Simulation summary

revTPSS gives germanium (Ge) (space group C2/m) (P = 1.5 GPa) (remark: doubtful: it includes the strain energy of another functional's geometry) an enthalpy relative to the diamond phase of 120.4 meV/atom.